Compound, System, Functional, Remark, Interatomic distance across the newly formed Co–H bond in the relaxed product [Å]
"TiN(111), with a full layer of O in the places of the next N, and H on one O in three, carrying the product of O-H* + CoCp2 → O-Co(C5H5)* + CpH", "reaction Co(C5H5)* + H2 → CoH* + CpH, 0.93 nm² cell", r²SCAN+rVV10, the precursor's own reaction is doubtful; the reference surface isn't in its lowest form, 1.55